Rb2Mg2H4ClF (I4/mmm) / LDA / heat of formation: -1.00 eV/atom
Li2RuCl6 (R-3) / rVV10 / heat of formation: -1.32 eV/atom